First-principles data

Calculations on interstitial H in amorphous In-Hf oxide (In:Hf = 5:1) (155-atom sample no. 5, Fermi level at the conduction band minimum, against ½H2) with DFT-HSE06 (remark: a learned potential made the glass; not checked against measurements) yield a formation energy of the energetically most favourable site, charge +1 of -1.00 eV, an energy of formation at the most favourable site (charge -1, only the hydride included at -1) of 0.72 eV and a minimum formation energy across sites in the -1 charge state (O–H configuration with two electrons trapped nearby) of 0.25 eV.
Calculations on interstitial H in amorphous In-Sn-Zn oxide (In:Sn:Zn = 3:1:2) (145-atom sample no. 6, Fermi level at the conduction band minimum, against ½H2) with DD-PBE0 (remark: a learned potential made the glass; not checked against measurements; includes a lasting rearrangement of the glass) yield a minimum formation energy across sites in the -1 charge state (O–H configuration with two electrons trapped nearby) of 0.22 eV.
Calculations on interstitial H in amorphous In2O3 (in cells of 150 atoms) (sample #2 (150 atoms), Fermi level at the CBM, relative to ½H$_{2}$) with DD-PBE0 (remark: a learned potential made the glass; not checked against measurements) yield a formation energy of the energetically most favourable site, charge +1 of -1.57 eV, an energy of formation at the most favourable site (charge -1, only the hydride included at -1) of 0.92 eV and a minimum formation energy across sites in the -1 charge state (O–H configuration with two electrons trapped nearby) of 0.67 eV.
Calculations on H interstitial in amorphous In-Si-Zn-O (In:Si:Zn = 3:1:2) (sample #4 (145 atoms), Fermi level at the CBM, relative to ½H$_{2}$) with DFT-HSE06 (remark: a learned potential made the glass; not checked against measurements; includes a lasting rearrangement of the glass) yield a minimum formation energy across sites in the -1 charge state (O–H configuration with two electrons trapped nearby) of 0.05 eV.
With HSE06 (relaxed in HSE06), we obtain for H at an interstitial site in amorphous Sn-Zn oxide (Sn:Zn = 1:2 at. ratio) (sample #4 (154 atoms), Fermi level at the CBM, relative to ½H$_{2}$) (remark: a learned potential made the glass; not checked against measurements; includes a lasting rearrangement of the glass) a minimum formation energy across sites in the -1 charge state (O–H configuration with two electrons trapped nearby) of 0.14 eV.
With DFT-HSE06, we obtain for an O vacancy in amorphous In-Ga oxide (In:Ga = 1:1) (180-atom sample no. 1, Fermi level at the conduction band minimum, against ½O2) (remark: a learned potential made the glass; not checked against measurements) a formation energy of the energetically most favourable site, charge +2 of 1.53 eV.